DFT results

Formula & Symmetry & System & Method & Result & lab value \\
\hline
VTc & Pm-3m & Cd substituting for Tc, 1 in 16 & r²SCAN & length of lattice vector a 3.017 Å; mean dopant-site bond length (CN = 8) 2.691 Å; per-atom volume change ΔV/V0 1.157 % & - \\
NbMoGe4 & C2/m & Re substituting for Mo, 1 in 6 & r²SCAN & length of lattice vector a 8.981 Å; b-axis length 3.340 Å; unit-cell edge length c 6.717 Å; mean dopant-site bond length (CN = 10) 2.731 Å; per-atom volume change ΔV/V0 -0.354 % & - \\
4Hc-TaSe2 & - & chromium substitutional on tantalum (CrTa) (site 1 of 2), 1 of 12 replaced & rVV10 & length of lattice vector a 3.488 Å; unit-cell edge length c 25.79 Å; mean dopant-site bond length (CN = 6) 2.562 Å; per-atom volume change ΔV/V0 -0.533 % & - \\
TiBaO3 & C2/c & - & HSE & length of lattice vector a 11.03 Å; b-axis length 10.89 Å; unit-cell edge length c 6.122 Å; density 4.326 g/cm³; mean nearest-neighbour (NN) spacing 1.948 Å; conventional-cell β 103.2 deg & TiBaO3 (P4mm): density 6 g/cm³ (300 K) \\
Ga7P2As2Sb3 & P1 & zinc substitutional on gallium (ZnGa) (next to 4 Sb), 1 of 14 replaced & r²SCAN & length of lattice vector a 4.037 Å; b-axis length 5.817 Å; unit-cell edge length c 14.90 Å; mean dopant-site bond length (CN = 4) 2.575 Å; per-atom volume change ΔV/V0 -0.618 % & - \\
Al3PtMn2 & P4/mmm & - & GGA-PBEsol & length of lattice vector a 2.985 Å; unit-cell edge length c 8.654 Å; density 8.312 g/cm³; mean nearest-neighbour (NN) spacing 2.536 Å; Mn–neighbour distance averaged over the 14 closest atoms 2.697 Å & - \\
ZnTe & Pmmn & gallium substitutional on zinc (GaZn) (site 1 of 2), 1 of 12 replaced & GGA-PBEsol & length of lattice vector a 4.293 Å; b-axis length 13.37 Å; unit-cell edge length c 6.423 Å; mean dopant-site bond length (CN = 4) 2.737 Å; per-atom volume change ΔV/V0 0.725 % & - \\
TiSn2Se6 & C2/m & - & r2SCAN+D3(BJ) & length of lattice vector a 13.85 Å; b-axis length 3.738 Å; unit-cell edge length c 9.063 Å; density 5.578 g/cm³; mean nearest-neighbour (NN) spacing 2.635 Å; conventional-cell β 105.5 deg & - \\
Mn2FePt2Ni7 & Cmmm & - & r²SCAN & length of lattice vector a 5.155 Å; b-axis length 15.50 Å; unit-cell edge length c 3.610 Å & - \\
NiPd2Co & R3m & - & GGA-PBEsol & length of lattice vector a 2.636 Å; unit-cell edge length c 25.30 Å; density 10.81 g/cm³; mean nearest-neighbour (NN) spacing 2.505 Å; Ni–neighbour distance averaged over the 12 closest atoms 2.573 Å & - \\
ordered Y3GeSe1.5S0.5 & P-1 & - & r²SCAN & length of lattice vector a 4.085 Å; b-axis length 8.199 Å; unit-cell edge length c 9.159 Å & - \\
wurtzite InP & - & bismuth substitutional on indium (BiIn), 1 of 24 replaced & r²SCAN & length of lattice vector a 4.187 Å; unit-cell edge length c 6.868 Å; mean dopant-site bond length (CN = 4) 2.762 Å; per-atom volume change ΔV/V0 1.226 % & - \\
Al5P2As2Sb & Cm & Zn substituting for Al (next to 1 As and 3 P), 1 in 15 & r²SCAN & length of lattice vector a 6.923 Å; b-axis length 3.999 Å; unit-cell edge length c 16.75 Å; mean dopant-site bond length (CN = 4) 2.437 Å; per-atom volume change ΔV/V0 -0.548 % & - \\
Ga4Mn & R-3m & iron substitutional on gallium (FeGa), 1 of 24 replaced & GGA-PBEsol & length of lattice vector a 7.773 Å; unit-cell edge length c 4.775 Å; mean dopant-site bond length (CN = 2) 2.431 Å; per-atom volume change ΔV/V0 -0.807 % & - \\
SnInAu & F-43m & - & r²SCAN & length of lattice vector a 6.638 Å & - \\
NiPd2 & I4/mmm & - & GGA-PBEsol & length of lattice vector a 2.707 Å; unit-cell edge length c 10.88 Å; density 11.31 g/cm³; mean nearest-neighbour (NN) spacing 2.570 Å; shortest nearest-neighbor distance 2.570 Å & - \\
Na3HF2 & P-3m1 & - & HSE & length of lattice vector a 3.312 Å; unit-cell edge length c 8.121 Å; density 2.324 g/cm³; mean nearest-neighbour (NN) spacing 2.336 Å; F–neighbour distance averaged over the 6 closest atoms 2.331 Å & - \\
In2AgAu9 & P4/mmm & - & r²SCAN & length of lattice vector a 4.149 Å; unit-cell edge length c 12.60 Å & - \\
Sc4IrPd3 & P4/mmm & Li substituting for Pd (14-fold site), 1 in 12 & r²SCAN & length of lattice vector a 3.225 Å; unit-cell edge length c 13.52 Å; mean dopant-site bond length (CN = 14) 3.033 Å; per-atom volume change ΔV/V0 0.338 % & - \\
Sn2LaSb & P4/mmm & - & r²SCAN & length of lattice vector a 4.684 Å; unit-cell edge length c 5.106 Å & - \\
MoCaO4 & P2/c & - & r²SCAN & length of lattice vector a 4.958 Å; b-axis length 5.580 Å; unit-cell edge length c 5.577 Å; density 4.305 g/cm³; mean nearest-neighbour (NN) spacing 1.898 Å; Ca–neighbour distance averaged over the 6 closest atoms 2.455 Å & MoCaO4 (powellite, tetragonal, I41/a): density 4.256 g/cm³ (X-ray) \\
MoYN3 & P2_1/m & - & HSE & length of lattice vector a 5.540 Å; b-axis length 3.653 Å; unit-cell edge length c 7.982 Å; density 4.956 g/cm³; mean nearest-neighbour (NN) spacing 1.930 Å; conventional-cell β 109.8 deg & - \\
NbO & Pm-3m & F substituting for O, 1 in 12 & r²SCAN & length of lattice vector a 4.232 Å; mean dopant-site bond length (CN = 4) 2.219 Å; per-atom volume change ΔV/V0 1.042 % & - \\
L21 Co2MnSi & - & zinc substitutional on cobalt (ZnCo), 1 of 16 replaced & r²SCAN & length of lattice vector a 5.611 Å; mean dopant-site bond length (CN = 8) 2.479 Å; per-atom volume change ΔV/V0 1.394 % & - \\